DFT results

| compound | space group | case | theory | remark | result |
|---|---|---|---|---|---|
| MgO | Fm-3m | Ga on Mg's site next to a vacancy of Mg, charge +2, spin 3/2, about C2v symmetry, nucleus: O with 5 Mg at 2.09 to 2.20 Å, 2.97 Å from the atom with the most spin, mean of 2 alike | HSE | - | a_iso(¹⁷O) -14.3 MHz; A_dip(¹⁷O) (A∥ = A_iso + 2A_dip) -26.0 MHz; ¹⁷O nuclear quadrupole coupling e²Qq/h -9.44 MHz; nuclear quadrupole coupling asymmetry η 0.06; Voronoi atomic spin population ρ 0.534 electrons; Ns↑ − Ns↓ in the atom's PAW sphere 0.009 electrons |
| α-quartz SiO₂ | P3₂21 | complex of a S atom occupying an O lattice site and a Zr atom occupying a Si lattice site, charge +3, spin 1/2, about C1 symmetry, nucleus: O with 1 S at 1.58 Å and 1 Si at 1.74 Å, 1.58 Å from the atom with the most spin | r²SCAN on HSE06 geometries | in a test radical the isotropic part was over 25% off the all-electron value | a_iso(¹⁷O) -30.2 MHz; A_dip(¹⁷O) (A∥ = A_iso + 2A_dip) -30.5 MHz |
| rutile TiO2 | P42/mnm | Mn on Ti's site, charge +1, spin 2, about C1 symmetry, nucleus: O with 3 Ti at 1.94 to 1.99 Å, 4.13 Å from the atom with the most spin, mean of 4 alike | DD-PBE0 on HSE06 geometries | a lower, rearranged state exists | a_iso(¹⁷O) -1.01 MHz; A_dip(¹⁷O) (A∥ = A_iso + 2A_dip) -1.29 MHz; ¹⁷O nuclear quadrupole coupling e²Qq/h 1.47 MHz; Voronoi atomic spin population ρ 0.027 electrons |
| corundum (Al₂O₃) | - | interstitial Ag, charge 0, spin 1/2, about C3 symmetry, nucleus: O with 4 Al at 1.78 to 2.10 Å, 1.78 Å from the atom with the most spin, mean of 3 alike | PBEsol on HSE06 geometries | this charge is never the stable one | a_iso(¹⁷O) -37.6 MHz; A_dip(¹⁷O) (A∥ = A_iso + 2A_dip) -2.58 MHz; ¹⁷O nuclear quadrupole coupling e²Qq/h 2.65 MHz; Voronoi atomic spin population ρ 0.019 electrons |